1. ordered In0.5Al0.5As (R3m, rhombohedral): r²SCAN+rVV10 root mean square atomic displacement (In, ∥ c, 298 K) 0.104 Å, rms vibrational amplitude of indium in a direction perpendicular to c at 298 K 0.108 Å, root mean square atomic displacement (Al, ∥ c, 298 K) 0.097 Å, rms vibrational amplitude of aluminum in a direction perpendicular to c at 298 K 0.097 Å, root mean square atomic displacement (As, ∥ c, 298 K) 0.093 Å, rms vibrational amplitude of arsenic in a direction perpendicular to c at 298 K 0.096 Å
2. Eu2TiO5 (Pnma, orthorhombic): r²SCAN O a-axis RMS displacement at 298 K 0.086 Å, rms displacement u_rms of O along [010] at T = 298 K 0.076 Å, root mean square atomic displacement (O, ∥ c, 298 K) 0.092 Å
3. Ca2CdAs2 (Cmc21, orthorhombic): r²SCAN+rVV10 As a-axis RMS displacement at 298 K 0.086 Å, rms displacement u_rms of As along [010] at T = 298 K 0.096 Å, root mean square atomic displacement (As, ∥ c, 298 K) 0.121 Å
4. KScH2As2O8 (C2/c, monoclinic): r²SCAN O a-axis RMS displacement at 298 K 0.136 Å, rms displacement u_rms of O along [010] at T = 298 K 0.139 Å, root mean square atomic displacement (O, ∥ c, 298 K) 0.114 Å